Simulation summary

Within harmonic transition-state theory on optB88-vdW//rev-vdW-DF2, the reaction Sc(CH3CH(CH2)CH3)Cl2* → ScCl2* + CH3CH(CH2)CH3* on Al/Sc-terminated Al3Sc(111) (remark: the same calculation in rev-vdW-DF2 missed its lab check on barriers; an earlier saddle may be higher) is found to have a log10 of the forward rate constant in s⁻¹ (200 °C) of 9.5, a log10 of the forward rate constant in s⁻¹ (300 °C) of 9.9, a log10 of the forward rate constant in s⁻¹ (400 °C) of 10.3 and a log10 of the backward rate constant in s⁻¹ (300 °C, per site at unit coverages) of 11.9. Within harmonic transition-state theory on optB88-vdW//rev-vdW-DF2, CH$_3$NCH$_2$* → CH$_3$NCH* + H* on Mo(321) (remark: the same calculation in rev-vdW-DF2 missed its lab check on barriers) is found to have a log10 of the forward rate constant in s⁻¹ (200 °C) of 9.1, a log10 of the forward rate constant in s⁻¹ (300 °C) of 9.8, a log10 of the forward rate constant in s⁻¹ (400 °C) of 10.4, a log10 of the backward rate constant in s⁻¹ (300 °C, per site at unit coverages) of 4.7 and a log10 of the reaction probability per collision from the gas (300 °C) of 0.0.